DFT results

According to PBE0@PBE, a 2D form of gallium(II) sulfide (in-plane uniaxial ε = +6%, ⊥ shortest lattice translation, other dimensions kept constant) has an electron affinity of 3.85 eV.

At the DFT (PBEsol) level, a 2D form of aluminum chloride (under an in-plane biaxial strain of +1%) shows an electron affinity of 2.34 eV.